Simulation summary

ScAuH2F2 (R3m), 4.5 GPa / MACE-MPA-0+D3(BJ) (machine-learned potential) / volume 11.8 Å³/atom
NdY2O4Cl (P4/mmm) / DFT-PBE / volume 17.8 Å³/atom
HfAlN (P31m) / DFT-PBE / volume 13.4 Å³/atom
CdMg3O4 (Pm) / CHGNet 0.3.0 (machine-learned potential) / volume 13.5 Å³/atom
Ti2MnOs (Fm-3m), 3 GPa / SCAN / volume 13.6 Å³/atom
RuIr (P4/mmm), (001) in-plane biaxial strain of +0.75% / PW91 / volume 14.3 Å³/atom
NiAuCu2In2 (P3m1) / WC / volume 15.3 Å³/atom
SnSi4Ge5 (I-4m2), -1% uniaxial strain along [110] / DFT (LDA) / volume 21.7 Å³/atom